formula & symmetry & system & theory & remark & result \\
\hline
ordered Hf$_{0.5}$Zr$_{0.5}$O$_2$ & No. 7 & substitutional Rh impurity at the Hf site, N↑ − N↓ equivalent to 1 μB at q = -2 and 0 μB at q = -3, higher-lying local minimum at q = -3 & DD-r²SCAN & a lower electronic state was found; such values missed their lab check & vertical photoionization energy (electron release from charge -3) 2.58 eV \\
cubic In$_2$O$_3$ & - & substitutional Se impurity at the O site, total magnetic moment 1 μB for q = +5 and 0 μB for q = +4 & HISS & it has rearranged away from the named sites; one charge is never the lowest (negative U); an unsure charge correction; the host also self-traps holes; such values missed their lab check & vertical photoionization energy (hole release from charge +5) 1.68 eV \\